First-principles data

1. PbAl2BaO6 in P4/mmm, #123: MACE-MPA-0 (machine-learned potential) elastic stiffness c44 63.93 GPa
2. GaCu4Co3 in P3m1, #156: SevenNet-0 (machine-learned potential) elastic stiffness c44 27.27 GPa
3. fcc Cu: PW91 elastic stiffness c44 75.44 GPa, Poisson's ratio (Hill) 0.342, polycrystalline longitudinal sound velocity 4.818 km/s, isotropic aggregate VS 2.362 km/s, Debye characteristic temperature from elastic data 344.7 K [experimental value: C44 75.5 GPa (fcc, single crystal, 298 K), Poisson's ratio 0.35 (annealed), longitudinal speed of sound 5.01 km/s (approximate), transverse speed of sound 2325 m/s (293 K), Debye temperature 343 K (calorimetric, low temperature)]
4. wurtzite BeSe in P63mc: PET-MAD-S 1.6 (machine-learned potential) elastic stiffness c44 43.80 GPa
5. Li3P in P6/mmm, #191: PET-OMAD-S+D3(BJ) (machine-learned potential) elastic stiffness c44 2.56 GPa, Poisson's ratio (Hill) 0.285
6. Hf2ZrBa3O9 in P4/mmm, #123: MACE-MPA-0 (machine-learned potential) elastic stiffness c44 85.35 GPa
7. TiWCGe in R3m, #160: PET-MAD-S 1.6 (machine-learned potential) elastic stiffness c44 80.88 GPa, Poisson's ratio (Hill) 0.272, polycrystalline longitudinal sound velocity 5.049 km/s, isotropic aggregate VS 2.824 km/s, Debye characteristic temperature from elastic data 394.4 K
8. Ga4TeSe2S in P3m1, #156: SevenNet-l3i5+D3(BJ) (machine-learned potential) elastic stiffness c44 5.33 GPa
9. Cs2CdPbCl6 in Fm-3m: PBEsol elastic stiffness c44 7.32 GPa, Poisson's ratio (Hill) 0.331, polycrystalline longitudinal sound velocity 3.291 km/s, isotropic aggregate VS 1.653 km/s, Debye characteristic temperature from elastic data 174.5 K
10. Fe2Co2Pd3 in I4mm: EAM (force field) elastic stiffness c44 94.62 GPa
11. Zn2SeTe in P3m1, #156: MACE-MPA-0 (machine-learned potential) elastic stiffness c44 18.31 GPa, Poisson's ratio (Hill) 0.306, polycrystalline longitudinal sound velocity 3.847 km/s, isotropic aggregate VS 2.035 km/s, Debye characteristic temperature from elastic data 226.5 K
12. ZnSiN2 in R3m, #160: PET-MAD-S 1.6 (machine-learned potential) elastic stiffness c44 81.85 GPa